SnSe, 2D slab, +4.5% biaxial strain in its plane by PBE => E_vac − E_CBM 3.70 eV
CaCu5-type Cu5Sr by PBEsol => E_f -0.05 eV/atom
trigonal ordered InP0.5As0.5 in P3m1, trigonal by PBEsol => unit cell dimension a 4.223 Å, unit-cell edge length c 20.70 Å, theoretical density 5.229 g/cc, mean nearest-neighbor separation 2.569 Å, minimum distance from In to any other atom 2.542 Å
WMoIrPt in Pmm2 by r²SCAN => unit cell dimension a 2.757 Å, unit-cell parameter b 4.468 Å, unit-cell edge length c 4.880 Å, theoretical density 18.43 g/cc, mean nearest-neighbor separation 2.741 Å, shortest center-to-vertex distance in the Mo coordination polyhedron 2.736 Å
Mg3ZrSn2O9 in P-3m1 by r²SCAN => computed energy band gap 2.10 eV
CdSc2S4 in I-4 by PBE => ε(0) 9.0
trigonal Al5Cu2Ag5 in P3m1, trigonal, on the lattice of Ag5Cu2In5 by r²SCAN (remark: doubtful: a control may not isolate what it is meant to, or may not be quite as described) => near-Fermi-level density of states (DOS, window half-width ≈ 0.4 eV) 0.349 states/eV per atom
InCu7O4 in C2/m, +1.5% biaxial strain in the (001) plane by PBEsol => mean atomic volume 13.9 Å³/atom
trigonal ordered SnS0.5SeTe0.5 in P3m1, trigonal by rev-vdW-DF2 => theoretical density 5.762 g/cc, mean nearest-neighbor separation 2.788 Å, unit cell dimension a 3.862 Å, unit-cell edge length c 12.38 Å, average Sn-site bond length (6 nearest neighbors) 2.951 Å
rocksalt ZnO in Fm-3m, cubic by r²SCAN => CBM effective mass 0.21 m_e; vs experimental value: ZnO (wurtzite, P63mc): electron mass = 0.24 m_e
vacancy-ordered double perovskite SnRb2Br6, -1.5% biaxial strain in the (001) plane by r²SCAN => CBM effective mass 0.35 m_e
trigonal ordered ZrS1.5Te0.5 in P3m1, trigonal by PBE+D3(BJ) => near-Fermi-level density of states (DOS, window half-width ≈ 0.2 eV) 0.227 states/eV per atom